crystal  system  functional  remark  result
conversion of HF and Ti(OH)3(NHTiF3) to TiF4 and Ti(OH)3(NH2) in an aqueous medium  pure water as a continuum only, non-dissociated solutes at 1 mol/L  DLPNO-CCSD(T)/CBS//B3LYP-D4 plus ωB97M-V/SMD solvation  checked against only a few measurements; the continuum hydrates HF too weakly  Gibbs energy of reaction at 25 °C -123.9 kJ/mol
reaction SiF3(CH2SiH3) + H3PO4 → SiH3(CH3) + SiF3(OP(O)(OH)2) in water  pure water as a continuum only, non-dissociated solutes at 1 mol/L  LC-ωPBE-D3(BJ)/SMD//B3LYP-D4  checked against only a few measurements  Gibbs energy of reaction at 25 °C -52.1 kJ/mol
conversion of SiF2(OH)(CH3) and H2O2 to SiF2(OH)(OCH3) and H2O in an aqueous medium  pure water as a continuum only, non-dissociated solutes at 1 mol/L  ωB97M-V/C-PCM//B3LYP-D4  checked against only a few measurements  Gibbs energy of reaction at 25 °C -317.6 kJ/mol
aqueous reaction H2O2 + Si(OH)3(Si(SiH3)3) → H2O + Si(OH)3(OSi(SiH3)3)  pure water as a continuum only, non-dissociated solutes at 1 mol/L  LC-ωPBE-D3(BJ)/SMD//B3LYP-D4  checked against only a few measurements  Gibbs energy of reaction at 25 °C -496.0 kJ/mol
conversion of H3PO4 and Hf(OH)3(NHHfF3) to P(O)(OH)2(OHfF3) and Hf(OH)3(NH2) in an aqueous medium  pure water as a continuum only, non-dissociated solutes at 1 mol/L  PBE0-D3(BJ)/SMD//B3LYP-D4  checked against only a few measurements  Gibbs energy of reaction at 25 °C -63.0 kJ/mol
aqueous-phase reaction of Sc(OH)2(NHScF(OH)(H2O))(H2O) with HCl to give Sc(OH)2(NH2)(H2O) and ScFCl(OH)(H2O)  pure water as a continuum only, non-dissociated solutes at 1 mol/L  ωB97M-V/SMD//B3LYP-D4  checked against only a few measurements  Gibbs energy of reaction at 25 °C -113.4 kJ/mol; electronic energy of reaction -105.4 kJ/mol
conversion of CH3C(O)OOH and GeF(OH)2(GeH3) to CH3COOH and GeF(OH)2(OGeH3) in an aqueous medium  pure water as a continuum only, non-dissociated solutes at 1 mol/L  LC-ωPBE-D3(BJ)/SMD//B3LYP-D4  checked against only a few measurements  Gibbs energy of reaction at 25 °C -358.3 kJ/mol
conversion of HOCl and SiH(GeH3)3 to HCl and SiH(GeH3)2(OGeH3) in an aqueous medium  pure water as a continuum only, non-dissociated solutes at 1 mol/L  PBE0-D3(BJ)/SMD//B3LYP-D4  checked against only a few measurements  Gibbs energy of reaction at 25 °C -303.2 kJ/mol
conversion of NH2OH and GeH2(OH)(GeH3) to GeH2(OH)(ONH2) and GeH4 in an aqueous medium  pure water as a continuum only, non-dissociated solutes at 1 mol/L  LC-ωPBE-D3(BJ)/SMD//B3LYP-D4  checked against only a few measurements  Gibbs energy of reaction at 25 °C -5.7 kJ/mol
conversion of Si(OH)2(CH3)2 and HF to CH4 and SiF(OH)2(CH3) in an aqueous medium  pure water as a continuum only, non-dissociated solutes at 1 mol/L  LC-ωPBE-D3(BJ)/SMD//B3LYP-D4  checked against only a few measurements; the continuum hydrates HF too weakly  Gibbs energy of reaction at 25 °C -138.5 kJ/mol
conversion of HCl and Ge(OH)2(GeH3)(OGeH3) to GeH3(OH) and GeCl(OH)2(GeH3) in an aqueous medium  pure water as a continuum only, non-dissociated solutes at 1 mol/L  r²SCAN-D4/SMD//B3LYP-D4  checked against only a few measurements  Gibbs energy of reaction at 25 °C -41.2 kJ/mol
conversion of [SiF3(BH3)]⁻ and HF to [BH4]⁻ and SiF4 in water  pure water as a continuum only, non-dissociated solutes at 1 mol/L  ωB97M-V/SMD//B3LYP-D4  checked against only a few measurements; the continuum hydrates HF too weakly; continuum solvation is poor at so high a charge  Gibbs energy of reaction at 25 °C -61.2 kJ/mol; electronic energy of reaction -56.2 kJ/mol